Q: What does HSE06 with spin-orbit coupling give for HfSe3 (space group P21/m)?
A: The HSE06 direct–fundamental gap difference including SOC is 0.42 eV and the SOC-induced band gap narrowing (HSE06) is 0.15 eV.

Q: What does HSE06 with spin-orbit coupling give for HfSeS2 (space group Pm)?
A: The HSE06 direct–fundamental gap difference including SOC is 0.35 eV and the SOC-induced band gap narrowing (HSE06) is 0.05 eV.